## amorphous HfO2 with 6.7 OH per nm², reaction O-H* + Hf(NMe2)4 → O-Hf(NMe2)3* + HNMe2 (Hf(NMe2)4 = tetrakis(dimethylamido)hafnium) at a full inhibitor layer of imidazole (bound by imidazole + OH* → C3H3N2* + H2O; 3.3 per nm²), less one molecule per cell,, 1.19 nm² cell
r2SCAN+rVV10 results
remark: not checked against measurements; one patch of a glass that a learned potential made
reaction energy with the products still adsorbed, referenced to the separated reactants: -1.73 eV
energy of the separated products relative to the separated reactants: -1.11 eV